Calculations on an O atom (bonded to 1 In, 2 Ga and 1 Zn; 3.89 Å from the defect) at interstitial H (charge -1; as H on metal; nearest metals Ga at 1.8 Å, In at 2.0 Å, Ga at 2.9 Å, In at 2.9 Å and In at 3.0 Å) in glassy InGaZnO4 with HSE06 on r2SCAN geometries (remark: such values missed their lab check; a learned potential made the glass; usually not the lowest form at this charge) yield a quadrupole coupling C_Q of ¹⁷O of 3.45 MHz.